DFT results

HfNb2VO8 (Pmmm)
functional: PBE+U
remark: doubtful: it includes the strain energy of another functional's geometry
energy of mixing from HfV3O8 and HfNb3O8 in the Pmmm structure: -125.7 meV/atom